Simulation summary

At the HISS level, C_O + H near the interface of amorphous Al2O3 on amorphous InGaZnO4 (2.8 Å from interface 1 on the amorphous InGaZnO4 side) (remark: one site in one model; includes a wider rearrangement of the stack; an unsure charge correction; its depth differs with its charge; not checked against measurements) shows a binding energy with respect to atomic H (positive = exothermic binding), q = +4 → +4 of 1.25 eV.
At the ωB97X-D3(BJ) level, the transition state of the gas-phase protolysis Rh(hfac)(CO)2 + HCl → RhCl(CO)2 + Hhfac (singlet path; Hhfac: hexafluoroacetylacetone (enol), hfac: hexafluoroacetylacetonate) shows a Rh-O distance (breaking bond) of 2.07 Å, a Mayer bond index of the breaking Rh···O bond of 0.42, a H-Cl distance (breaking bond) of 1.32 Å, a Mayer bond index of the breaking H···Cl bond of 0.86, a Rh-Cl distance (forming bond) of 2.55 Å and a MBO(Rh···Cl) for the bond being formed of 0.39.
According to r2SCAN+rVV10, a bilayer of GaSe-type Ga2SSe (Se-Ga-Ga-S from the bottom) on GaS midway between AbbA BccB and AbbA CaaC stacking (bottom-up stacking notation, uppercase anions, strained into a commensurate 1×1 cell) (remark: not checked against measurements) has an energy difference ΔE from the AbbA BccB stacking order of 11.48 meV per unit cell, an interlayer separation measured between the facing planes of atoms of 3.384 Å and an out-of-plane potential difference (top minus bottom, in vacuum) of -213.8 mV.
According to LAK on r2SCAN geometries, a Zn atom (bonded to 4 O; 3.60 Å from the defect) at interstitial H (charge -1; as H on metal; nearest metals Ga at 1.5 Å, Ga at 2.7 Å, Ga at 2.8 Å, Ga at 3.2 Å and Zn at 3.3 Å) in amorphous InGaZnO4 of low density (5.53 g/cm³) (remark: such values missed their lab check; a learned potential made the glass; usually not the lowest form at this charge; includes a lasting rearrangement of the glass) has a ⁶⁷Zn NMR quadrupolar coupling parameter C_Q of -11.8 MHz.
At the CCSD(T)//ωB97X-D3(BJ) level, the gas-phase dissociative ionization e⁻ + AlBr3(PMe3) → AlBr3⁺ + PMe3 + 2 e⁻ (remark: not checked against measurements) shows a 0 K thermochemical threshold energy of 12.13 eV.
At the DFT (r2SCAN) level, vanadium (V, which isn't a vacancy) on In's site in InAl3P4 (P-43m) (an ordered alloy) shows a Bader charge of the V atom in charge state +1 of 1.38 e, a Bader charge of the V atom in charge state 0 of 1.32 e and a Bader charge of the V atom in charge state -1 of 1.19 e.
At the r2SCAN-D4/SMD//B3LYP-D4 level, the aqueous cleavage of the Si-O bond of SiF3-OSiH3 (a cluster model of SiO2) by H3PO4 (2 further explicit waters, etchant at 1 mol/L, an alternative to the lowest path found, associative path) (remark: this method missed its lab check) shows a Gibbs free energy barrier at 25 °C (largest rise from the reactants or any preceding minimum) of 49.0 kJ mol⁻¹.
According to PBEsol on HSE06 geometries, Ba on Hf's site next to Ti on Hf's site in monoclinic HfO2 (P21/c) (charge -1, spin 1/2, about C1 symmetry, nucleus: O with 1 O at 2.04 Å and 3 Hf at 2.11 to 2.23 Å, with the most spin) (remark: this charge is never the stable one) has an isotropic ¹⁷O HFCC of -50.2 MHz, an A_dip(¹⁷O) (A∥ = A_iso + 2A_dip) of -82.2 MHz, a quadrupolar coupling constant χ of oxygen-17 of -6.74 MHz and a spin density integrated over the atom's Voronoi cell of 0.511 electrons.
According to HSE06 on r2SCAN geometries, an O atom (bonded to 2 In and 1 Ga; 3.32 Å from the defect) at an O vacancy (charge 0; the missing O was bonded to 1 In and 2 Ga; nearest metals Ga at 1.5 Å, Ga at 1.7 Å, In at 2.7 Å, Ga at 3.3 Å and Zn at 3.6 Å) in amorphous InGaZnO_x (In/Ga/Zn molar ratio 3/2/1) (remark: such values missed their lab check; a learned potential made the glass) has a ¹⁷O quadrupolar coupling constant C_Q of 5.73 MHz.
According to ωB97X-D3(BJ), the gas-phase conversion of Al(CH3)2Cl to Al(SiCl3)(CH3)2 via silylation by Si2Cl6 with release of SiCl4 has a d(Al–Si) of the new bond in the first product of 2.44 Å, a MBO(Al–Si) for the new bond in the first product of 0.79, a Hirshfeld partial charge on the Al atom of the first product of 0.52 e, a Si-Cl bond length in the second product (bond formed by the reaction) of 2.02 Å, a Mayer bond order of the second product's new silicon–chlorine bond of 1.25 and a Hirshfeld charge at the Si center of the second product of 0.34 e.
At the rev-vdW-DF2//r2SCAN+rVV10 level, HBr adsorbed at the a-Si3N4 surface with 4.3 nm⁻² F and 4.3 nm⁻² NH (molecularly adsorbed at 0.86 per nm²) (remark: not checked against measurements; one small patch, and a learned potential made the glass; the surface is metastable, as it has a lower form; at best metastable, as a reacted form is lower in r2SCAN+rVV10) shows an electronic adsorption energy ΔE_ads, exothermic negative of -0.37 eV.
According to optB88-vdW//rev-vdW-DF2, the surface reaction RhCl(PF3)2(ads) + Si(ads) → Rh(PF3)2(ads) + SiCl(ads) on Rh(100) (remark: this method puts whole depositions too far uphill; a bond is so stretched that an adsorbate may be little more than its pieces; a ligand is bound by another atom than usual) has a ΔEr (each adsorbed species calculated separately) of -0.06 eV.
According to hybrid DFT (HSE06), the C(i)–C(Si) pair in 4H-silicon carbide (P63mc) (4H polytype, charge +1, spin 1/2, on the quasi-cubic site of Si, about Cs symmetry, nucleus: C with 4 Si at 1.88 to 1.89 Å, 4.24 Å from the atom with the most spin, mean of 2 alike) has a ¹³C Fermi contact term a of 10.4 MHz, a dipolar ¹³C hyperfine coupling constant T (A∥ = a_iso + 2T) of 1.37 MHz, a spin density integrated over the atom's Voronoi cell of 0.014 electrons, a s-orbital spin population in the atom's PAW sphere of 0.002 electrons and a Np↑ − Np↓ in the atom's PAW sphere of 0.007 electrons.
At the TASK level, interstitial-type O defect near the boundary of non-crystalline HfO2 on non-crystalline InGa3Zn2O8 (site 2.5 Å deep on the a-HfO2 side of interface 1, coordination 2 Hf + 1 O for q = +2, 3 Hf + 1 Zn for q = -2) (remark: one site in one model; a metastable level in HSE06; the glass itself may hold the carrier; the defect moves or rebonds away from this site; its depth differs with its charge; the same calculation in HSE06 missed its lab check) shows a (+2/+1) charge transition level above the VBM of amorphous InGa3Zn2O8 of 0.54 eV.
According to PBE0-D3(BJ) on r2SCAN+rVV10 geometries, one triplet O2 molecule in Ta3N5 glass (lowest-energy site in one cell, centered 1.89 Å from the nearest atom of the pristine glass, shortest contact O–N 2.27 Å) (remark: not checked against measurements; a learned potential made the glass; bonds of the glass change; the search can miss sites where the gas takes an electron or reacts; for the intact gas, which may also react with the glass; the gas is partly an ion, which semilocal DFT favours; some of the gas's spin passes to the glass) has an energy of solution from the gas phase (negative if energetically favourable) of 1.29 eV.
According to DD-PBE0 on HSE06 geometries, Nb on Al's site in α-Al2O3 (R-3c) (charge -1, spin 3/2, about C3 symmetry, nucleus: Nb with 6 O at 2.11 to 2.16 Å, part of the defect and with the most spin) (remark: transition-metal guests' couplings missed their lab check; much of the isotropic part may be the PAW potential's error; the PAW potential put a test molecule's isotropic part far off; the orbital term is left out, and may be large) has an isotropic hyperfine parameter a(⁹³Nb) of -279 MHz.